Computed values

Formula & Symmetry & System & Method & Remark & Result \\
\hline
InSnCrCl6 & P3 & - & N12 & doubtful & hole mass (harmonic mean over directions) 2.555 m_e \\
ordered Ga₀.₃₇₅Al₀.₆₂₅P₀.₈₇₅As₀.₁₂₅ & R3m & - & DFT (PBEsol) & - & hole mass (harmonic mean over directions) 0.359 m_e \\
Mg₆Te₅Se & C2/m & - & WC & doubtful & hole mass (harmonic mean over directions) 0.297 m_e \\
Nb₂Pb₃O₈ & R3̄m & constrained to the Ba₃Nb₂O₈ lattice & MS2 & doubtful & hole mass (harmonic mean over directions) 2.997 m_e \\
YAlCl6 & C2 & - & HSE06+D3 & doubtful & hole mass (harmonic mean over directions) 1.927 m_e \\
Au2AsPS8 & P-4 & - & DFT (r2SCAN) & - & hole mass (harmonic mean over directions) 1.246 m_e \\
2H-BaNiO3 & P63/mmc & +1% biaxial strain in the (11-20) plane & DFT (PBEsol) & - & hole mass (harmonic mean over directions) 2.039 m_e; energy relative to the unstrained cell 1.486 meV/atom; mean in-plane stress, positive in tension 2.086 GPa \\
Ag₂MgF₁₂ & P4̄m2 & - & r2SCAN+D3(BJ) & - & hole mass (harmonic mean over directions) 4.352 m_e \\